First-principles data

At the DFT (LDA) level, NiCo3 [P-6m2] shows a density of states within about 0.4 eV of the Fermi level of 1.158 states/eV per atom, a spin polarisation near the Fermi level of -49.26 % and a largest spin moment on one atom of 1.575 μB.
According to LAK, RuGe [Pm-3m] has a density of states within about 0.4 eV of the Fermi level of 0.213 states/eV per atom.
According to HISS+SOC, hexagonal VB2 has a density of states within about 0.4 eV of the Fermi level of 0.264 states/eV per atom.
According to r2SCAN-L, AlLu [Pm-3m] has a density of states within about 0.4 eV of the Fermi level of 0.434 states/eV per atom.